Calculated properties

transition-state theory on PBEsol gives a single Mg adatom at a close-packed step of V(110) (remark: the same calculation in r2SCAN+rVV10 missed its lab check on barriers; the search for paths was incomplete; a saddle lies slightly off the traced path) a single-path hop rate of a step-attached adatom along the step foot at 25 °C of 8.5e+10 s⁻¹.